a Si dangling bond (backed by one Ge, one O and one Si) near the interface of HfO2/SiO2 on Si0.75Ge0.25(001) strained to Si, 0.6 Å into the Si0.75Ge0.25 from interface 1, the upper (001) face of Si0.75Ge0.25 against SiO2, total charge -1, reaction: Si-H + H in a bond of the channel → bare Si + H2 | HISS (remark: one path at one site in one model; the bonds that change differ from those named; only one step of a longer route, starting from an intermediate; the same calculation in HSE06 missed its lab check) | energy of the initial state relative to the neutral dangling bond alone, H2 in the gas and an electron at the conduction edge of Si0.75Ge0.25 -0.54 eV | energy of the transition state relative to the neutral dangling bond alone, H2 in the gas and an electron at the conduction edge of Si0.75Ge0.25 0.93 eV